Crystal, Symmetry, Method, Result
BaCu2Si, Pmmn, r²SCAN, Ba 5d contribution to N(E_F) in states per eV per Ba atom 0.57; Cu 3d contribution to N(E_F) in states per eV per Cu atom 0.058; Si 3p contribution to N(E_F) in states per eV per Si atom 0.21
NiCo3, "R-3m, rhombohedral", r²SCAN, Co 3d contribution to N(E_F) in states per eV per Co atom 0.69; Ni 3d contribution to N(E_F) in states per eV per Ni atom 0.79
Hf2Ru5GeB2, P4/mbm, r²SCAN, Hf 5d contribution to N(E_F) in states per eV per Hf atom 0.28; Ru 4d contribution to N(E_F) in states per eV per Ru atom 0.46; Ge 4s contribution to N(E_F) in states per eV per Ge atom 0.006; Ge 4p contribution to N(E_F) in states per eV per Ge atom 0.11; B 2p contribution to N(E_F) in states per eV per B atom 0.071
Ga2IrLa5, "Pbam, orthorhombic", r²SCAN, La 5d contribution to N(E_F) in states per eV per La atom 0.89; La 4f contribution to N(E_F) in states per eV per La atom 0.097; Ir 5d contribution to N(E_F) in states per eV per Ir atom 0.17; Ga 4s contribution to N(E_F) in states per eV per Ga atom 0.014; Ga 4p contribution to N(E_F) in states per eV per Ga atom 0.60
Cr4Nb2Ge3C3, "C2/c, monoclinic", r²SCAN, Nb 4d contribution to N(E_F) in states per eV per Nb atom 0.74; Cr 3d contribution to N(E_F) in states per eV per Cr atom 0.93; Ge 4s contribution to N(E_F) in states per eV per Ge atom 0.023; Ge 4p contribution to N(E_F) in states per eV per Ge atom 0.14; C 2p contribution to N(E_F) in states per eV per C atom 0.082
AlB2-type yttrium diboride, -, r²SCAN, Y 4d contribution to N(E_F) in states per eV per Y atom 0.54; B 2p contribution to N(E_F) in states per eV per B atom 0.14
Hf8NiIr3, C222, r²SCAN, Hf 5d contribution to N(E_F) in states per eV per Hf atom 1.00; Ni 3d contribution to N(E_F) in states per eV per Ni atom 0.57; Ir 5d contribution to N(E_F) in states per eV per Ir atom 0.39
Al3CuSc6, "P21/m, monoclinic", r²SCAN, Sc 3d contribution to N(E_F) in states per eV per Sc atom 0.93; Cu 3d contribution to N(E_F) in states per eV per Cu atom 0.14; Al 3p contribution to N(E_F) in states per eV per Al atom 0.28
GaPd6Fe2, "C2/m, monoclinic", r²SCAN, Fe 3d contribution to N(E_F) in states per eV per Fe atom 0.67; Pd 4d contribution to N(E_F) in states per eV per Pd atom 0.26; Ga 4s contribution to N(E_F) in states per eV per Ga atom 0.071; Ga 4p contribution to N(E_F) in states per eV per Ga atom 0.36
Fe3Ti2Sb2, "R3m, rhombohedral", r²SCAN, Ti 3d contribution to N(E_F) in states per eV per Ti atom 0.18; Fe 3d contribution to N(E_F) in states per eV per Fe atom 0.28; Sb 5s contribution to N(E_F) in states per eV per Sb atom 0.003; Sb 5p contribution to N(E_F) in states per eV per Sb atom 0.043
L12 CdPt3, -, r²SCAN, Pt 5d contribution to N(E_F) in states per eV per Pt atom 1.04; Cd 4d contribution to N(E_F) in states per eV per Cd atom 0.026
La2RhPd3P4, P-4m2, r²SCAN, La 5d contribution to N(E_F) in states per eV per La atom 0.33; La 4f contribution to N(E_F) in states per eV per La atom 0.065; Rh 4d contribution to N(E_F) in states per eV per Rh atom 1.13; Pd 4d contribution to N(E_F) in states per eV per Pd atom 0.23; P 3p contribution to N(E_F) in states per eV per P atom 0.28